Computed values

When the reaction O-Zr(C5H5)(NMe2)2* + O3 → O-Zr(C5H5)(NMe2)(NMeCH2-OOOH)* (oxidant's insertion; following O-H* + ZrCp(NMe2)3 → O-Zr(C5H5)(NMe2)2* + HNMe2; the grafted Zr is bonded to one O of the surface) on α-cristobalite SiO₂(101) surface with a single-silanol density of 4.9 nm⁻² (lateral cell area of 1.63 nm²) is calculated with RPBE//r²SCAN+rVV10 (remark: not checked against measurements; an electron probably moves on adsorption; the surface has already gained unpaired spins), the adsorption energy before reaction (negative if bound) is -0.06 eV.